According to GGA-PBEsol, Mn2FeCoNi12 (space group I4/mmm) has a mean density of states in a window of roughly ±0.4 eV centred on EF of 1.010 states/eV per atom, a spin polarization near EF of -38.27 %, a largest local spin magnetic moment μ_spin of 3.152 μB and a mixing enthalpy with respect to P4/mmm MnCoNi6 and P4/mmm MnFeNi6 of 1.672 meV/atom.

At the PET-OMAD-S (machine-learned potential) level, the (0 0 1) AuIn2Sb2 surface (space group P2/c) (film thickness 11.4 Å) shows an E_surf of 0.47 J/m^2.

At the GGA-PBEsol level, HfN (space group P63/mmc) shows a mean density of states in a window of roughly ±0.2 eV centred on EF of 0.253 states/eV per atom.

At the GGA-PBEsol level, N on the O site in CrBO3 (space group R-3c) (1 in every 24 substituted) shows a M_tot per cell of 23 μB and a largest local spin magnetic moment μ_spin of 2.312 μB.

At the GGA-PBE level, Al2PSb (space group Cm) shows a B0 of 61 GPa.

According to GGA-PBE, the (0 1 0) Sc2TiSiO7 surface (space group Cm) (film thickness 4.3 Å) has a conduction band minimum below the vacuum level of 2.00 eV.

According to GGA-PBE, the (11-20) Mg2CdZnO4 surface (space group P3m1) (film thickness 8.3 Å) has a conduction band minimum below the vacuum level of 3.97 eV.

According to GGA-PBEsol, Al6PAs5 (space group P3m1) has a lattice parameter a of 3.992 Å and a lattice constant c of 19.56 Å.